First-principles data

[PET-OMAD-S (machine-learned potential)] Cu3BiS4 (space group I-42m): E_form = -0.26 eV atom⁻¹
[DFT-PBEsol] V4ZnAlC2 (space group P-6m2): E_form = -0.50 eV atom⁻¹